K$_2$Au$_2$P$_2$Se$_6$ (C2/m); r2SCAN+SOC (remark: The undoped crystal's own electrons and holes change the coefficient by 10 μV/K or more up to 10¹⁸ per cm³ at 900 K, and the second set's often at heavier doping and lower temperature too. Those values hang on the gap, and on giving electrons and holes the same relaxation time. r2SCAN usually makes a gap too narrow. HSE06 gives these bands a gap of 1.74 eV); thermopower of the undoped material at 600 K assuming DOS-proportional scattering: -954 μV/K; thermopower of the undoped material at 900 K assuming DOS-proportional scattering: -642 μV/K